DFT results

ωB97M-V//ωB97X-D3(BJ) run on gaseous ScCl2(NEt2), name: dichloro(diethylamido)scandium finished: change in cation energy upon geometry optimization from the neutral structure = -0.51 eV, ΔE_relax (anion, neutral geometry → anion geometry) = -0.79 eV
ωB97M-V//ωB97X-D3(BJ) run on gaseous NbCl5(OMe2), name: pentachloro(dimethyl ether)niobium finished: change in cation energy upon geometry optimization from the neutral structure = -1.02 eV, ΔE_relax (anion, neutral geometry → anion geometry) = -0.40 eV
ωB97M-V//ωB97X-D3(BJ) run on gaseous TeH(NiPr2), name: (diisopropylamido)hydridotellurium (remark: the ion is at best metastable) finished: change in cation energy upon geometry optimization from the neutral structure = -0.94 eV
ωB97M-V//ωB97X-D3(BJ) run on gaseous NbCl5(SMe2), name: pentachloro(dimethyl sulfide)niobium (remark: DFT may falsely share the charge between the ion's pieces) finished: energy of the optimised cation (weakly bound fragments) relative to the cation at the neutral geometry = -1.05 eV
ωB97M-V//ωB97X-D3(BJ) run on gaseous LaCl2(OSiMe3), name: dichloro(trimethylsiloxo)lanthanum finished: change in cation energy upon geometry optimization from the neutral structure = -1.03 eV, ΔE_relax (anion, neutral geometry → anion geometry) = -0.11 eV
ωB97M-V//ωB97X-D3(BJ) run on gaseous Pt(CO)2(PMe3), name: dicarbonyl(trimethylphosphine)platinum finished: change in cation energy upon geometry optimization from the neutral structure = -0.87 eV, ΔE_relax (anion, neutral geometry → anion geometry) = -0.12 eV
ωB97M-V//ωB97X-D3(BJ) run on gaseous Mo(vtms)(CO)5, name: pentacarbonyl(vinyltrimethylsilane)molybdenum finished: change in cation energy upon geometry optimization from the neutral structure = -0.33 eV
ωB97M-V//ωB97X-D3(BJ) run on gaseous GaMe2(hmds), name: (bis(trimethylsilyl)amido)dimethylgallium finished: change in cation energy upon geometry optimization from the neutral structure = -0.63 eV
ωB97M-V//ωB97X-D3(BJ) run on gaseous NiMe2(cod), name: (1,5-cyclooctadiene)dimethylnickel finished: energy change of the cation on relaxation from the neutral geometry (with rearrangement) = -1.88 eV